Crystal & Space group & System & Method & Remark & Result & experiment \\
\hline
Sc2InGa2N5 & C2/m & - & PET-OMat-S (machine-learned potential) & - & G$_{VRH}$ 106.2 GPa; Hill Young's modulus E$_{H}$ 268.0 GPa; polycrystalline Poisson's ratio ν (Hill average) 0.262; longitudinal sound velocity v$_{l}$ (polycrystalline) 7.330 km/s; aggregate shear-wave velocity V$_{S}$ 4.162 km/s; Debye temperature Θ$_{D}$ from the average sound velocity 615.3 K & - \\
Sr2Sn2Bi & Cmmm & (110) surface, 8.7 Å film & r2SCAN+SOC & - & WF 3.2 eV & - \\
K2YO6I & Fm-3m & - & DFT (r2SCAN) & - & average volume per atom 14 A^3/atom & - \\
FeCo$_{6}$Ni$_{2}$ & C2/m, No. 12 & - & MACE-MPA-0 (machine-learned potential) & - & bulk elastic modulus 185 GPa & - \\
K2CdSnS4 & C2 & neutral K interstitial, 32-atom cell & r2SCAN50 & doubtful & computed maximum gap around the Fermi energy 3.024 eV & undoped K2CdSnS4 (monoclinic): band gap 2.2 eV \\
Zr$_{3}$In$_{2}$Al & P4/mmm, No. 123 & - & AM05 & - & density of states within about 0.4 eV of the Fermi energy 0.728 states/eV per atom & - \\
BaPd2Al & R-3m & - & DFT (r2SCAN) & - & density of states within about 0.4 eV of the Fermi energy 0.450 states/eV per atom & - \\
CdSn$_{2}$Te$_{3}$ & I4/mmm, No. 139 & neutral V$_\text{Sn}$, 30-atom simulation cell & DFT (r2SCAN) & - & average outward relaxation of the first-neighbor shell around the defect 0.047 Å; greatest distance moved by any host atom 0.193 Å & - \\
AgZn$_{2}$AlSe$_{4}$ & I$\bar{4}$2m, No. 121 & - & hybrid DFT (HSE06) & - & computed maximum gap around the Fermi energy 2.212 eV; computed E$_{LUMO}$ − E$_{HOMO}$ 2.212 eV & - \\
Ca$_{2}$Zn$_{2}$SiGe & P$\bar{6}$m2, No. 187 & - & r2SCAN+D3(BJ) & - & density of states within about 0.2 eV of the Fermi energy 0.192 states/eV per atom & - \\
Sc$_{3}$Ge$_{2}$ & R$\bar{3}$, No. 148 & - & hybrid DFT (HSE06) & - & density of states within about 0.4 eV of the Fermi energy 0.473 states/eV per atom & - \\
CuAl$_{4}$ & I4/mmm, No. 139 & - & DFT-PBEsol & - & density of states within about 0.4 eV of the Fermi energy 0.346 states/eV per atom & - \\